Calculated properties

## ordered Si0.5Ge0.5 (010) surface in No. 8, 5.9-Å-thick slab passivated with hydrogen
HSE06@PBE results
ionization energy: 5.07 eV